Calculations on rubidium lead uranium oxide (Rb4PbU3O12) in #229 with r2SCAN meta-GGA yield a U 6d orbital occupancy per atom of 1.8, a uranium 6d band centre (filled states only, valence band top at zero) of -3.26 eV, a U 5f orbital occupancy per atom of 2.5, a uranium 5f band centre (filled states only, valence band top at zero) of -2.11 eV, an O 2p orbital occupancy per atom of 4.6 and an oxygen 2p band centre (filled states only, valence band top at zero) of -2.26 eV.

With r²SCAN+rVV10, we obtain for C14H18N2O3S in P-1 a N 2p orbital occupancy per atom of 3.5, a nitrogen 2p band centre (filled states only, valence band top at zero) of -6.16 eV, a S 3p orbital occupancy per atom of 4.4 and a sulfur 3p band centre (filled states only, valence band top at zero) of -1.23 eV.

With r²SCAN+rVV10, we obtain for C10H14N8NiO2 in C2/m a N 2p orbital occupancy per atom of 3.6, a nitrogen 2p band centre (filled states only, valence band top at zero) of -4.22 eV, a H 1s orbital occupancy per atom of 0.7 and a hydrogen 1s band centre (filled states only, valence band top at zero) of -5.60 eV.

With r2SCAN meta-GGA, we obtain for Ba5Os3O15Cl in P63cm an O 2p orbital occupancy per atom of 4.9 and an oxygen 2p band centre (filled states only, valence band top at zero) of -3.91 eV.

With r2SCAN meta-GGA, we obtain for the Ca-Ni-Ir-Al compound CaNiIr2Al4 in #166 a Ni 3d orbital occupancy per atom of 8.9, a centroid of the occupied Ni 3d PDOS (EF = 0) of -2.58 eV, an Ir 5d orbital occupancy per atom of 8.3, a centroid of the occupied Ir 5d PDOS (EF = 0) of -3.34 eV, an Al 3p orbital occupancy per atom of 2.3 and a centroid of the occupied Al 3p PDOS (EF = 0) of -3.98 eV.

Calculations on LaAu4InAl2 in R-3m with r2SCAN meta-GGA yield a La 5d orbital occupancy per atom of 2.1, a centroid of the occupied La 5d PDOS (EF = 0) of -2.51 eV, a La 4f orbital occupancy per atom of 0.2, a centroid of the occupied La 4f PDOS (EF = 0) of -2.09 eV, an Au 5d orbital occupancy per atom of 9.6 and a centroid of the occupied Au 5d PDOS (EF = 0) of -5.21 eV.

Calculations on Ag3ThI2Br6 in #12 with r²SCAN+rVV10 yield an Ag 4d orbital occupancy per atom of 9.8, a centroid of the occupied Ag 4d PDOS (EF = 0) of -3.03 eV, a Th 6d orbital occupancy per atom of 2.1, a Th 5f orbital occupancy per atom of 0.6, a centroid of the occupied Th 5f PDOS (EF = 0) of -1.97 eV and an I 5p orbital occupancy per atom of 5.3.

Calculations on CeEuOS2 in P4/nmm with r2SCAN meta-GGA yield a Ce 5d orbital occupancy per atom of 1.4, a centroid of the occupied Ce 5d PDOS (EF = 0) of -4.13 eV, a Ce 4f orbital occupancy per atom of 1.0, a centroid of the occupied Ce 4f PDOS (EF = 0) of -1.43 eV, a Eu 5d orbital occupancy per atom of 1.3 and a centroid of the occupied Eu 5d PDOS (EF = 0) of -2.94 eV.

Calculations on the Mn-Au compound MnAu6 in #123 with r2SCAN meta-GGA yield a Mn 3d orbital occupancy per atom of 5.4, a centroid of the occupied Mn 3d PDOS (EF = 0) of -3.62 eV, an Au 5d orbital occupancy per atom of 9.7 and a centroid of the occupied Au 5d PDOS (EF = 0) of -4.35 eV.

With r²SCAN+U+rVV10, we obtain for Ni(UO2)2(PO4)2·12H2O in #2 a Ni 3d orbital occupancy per atom of 8.2, a nickel 3d band centre (filled states only, valence band top at zero) of -1.58 eV, a U 6d orbital occupancy per atom of 1.7, a uranium 6d band centre (filled states only, valence band top at zero) of -3.59 eV, a U 5f orbital occupancy per atom of 2.6 and a uranium 5f band centre (filled states only, valence band top at zero) of -1.88 eV.

Calculations on C16H19I3N2 in #12 with r²SCAN+rVV10 yield a C 2p orbital occupancy per atom of 2.8, a carbon 2p band centre (filled states only, valence band top at zero) of -5.75 eV, a H 1s orbital occupancy per atom of 0.7, a hydrogen 1s band centre (filled states only, valence band top at zero) of -6.37 eV, a N 2p orbital occupancy per atom of 2.8 and a nitrogen 2p band centre (filled states only, valence band top at zero) of -5.95 eV.

With r²SCAN+rVV10, we obtain for francium gold uranium telluride (FrAuUTe3) in #63 an Au 5d orbital occupancy per atom of 9.7, a gold 5d band centre (filled states only, valence band top at zero) of -3.95 eV, a U 6d orbital occupancy per atom of 2.5, a U 5f orbital occupancy per atom of 3.0, a uranium 5f band centre (filled states only, valence band top at zero) of -0.45 eV and a Te 5s orbital occupancy per atom of 1.7.

With r²SCAN+rVV10, we obtain for the Ra-Pd compound Ra4Pd in #10 a Pd 4d orbital occupancy per atom of 9.7 and a centroid of the occupied Pd 4d PDOS (EF = 0) of -3.04 eV.

With r²SCAN+rVV10, we obtain for C7H3NO4Pb in P21/c an O 2p orbital occupancy per atom of 4.7, an oxygen 2p band centre (filled states only, valence band top at zero) of -3.08 eV, a N 2p orbital occupancy per atom of 3.5, a nitrogen 2p band centre (filled states only, valence band top at zero) of -4.44 eV, a H 1s orbital occupancy per atom of 0.7 and a hydrogen 1s band centre (filled states only, valence band top at zero) of -5.97 eV.

With r2SCAN meta-GGA, we obtain for the Zr-Mo compound Zr4Mo3 in #191 a Zr 4d orbital occupancy per atom of 3.0, a centroid of the occupied Zr 4d PDOS (EF = 0) of -1.40 eV, a Mo 4d orbital occupancy per atom of 5.3 and a centroid of the occupied Mo 4d PDOS (EF = 0) of -2.01 eV.

With r2SCAN meta-GGA, we obtain for Bi2HgNpO8 in Cmmm a Np 6d orbital occupancy per atom of 1.7, a centroid of the occupied Np 6d PDOS (EF = 0) of -4.38 eV, a Np 5f orbital occupancy per atom of 3.5, a centroid of the occupied Np 5f PDOS (EF = 0) of -2.86 eV, an O 2p orbital occupancy per atom of 4.7 and a centroid of the occupied O 2p PDOS (EF = 0) of -3.12 eV.